ordered Zr<sub>0.25</sub>Ti<sub>0.75</sub>O<sub>2</sub> (space group P2/m, #10) / DFT (PBE) (remark: without LO-TO splitting) / highest optical phonon frequency at Γ: 768 cm-1
HgZnSeTe (space group R3m) / PET-MAD-S 1.6 (machine-learned potential) (remark: without LO-TO splitting) / highest optical phonon frequency at Γ: 205 cm-1